First-principles data

| Formula | System | Functional | Nearest-neighbour Ni–Ru spacing (minimum) [Å] | Nearest-neighbour Ni–Al spacing (minimum) [Å] | net Bader charge of the Ni solute atom [e] | Extra boundary-normal displacement of the grains compared with the clean boundary (positive = expansion) [Å] |
|---|---|---|---|---|---|---|
| Ni substituting for Al at the Σ9 (221)[1-10] symmetric tilt grain boundary in CsCl-type RuAl | 3.75 solute atoms per nm² | r2SCAN | 2.32 | 2.67 | -0.39 | -0.07 |